Calculated properties

Formula  Symmetry  System  Method  Result
Ce2HfO6  No. 164  -  DFT-PBEsol  E_form -3.47 eV per atom
TaTiCo3Cu  No. 160  uniaxially strained by +0.8% along [0001]  DFT-HSE06  cell volume per atom 12.4 Å3/atom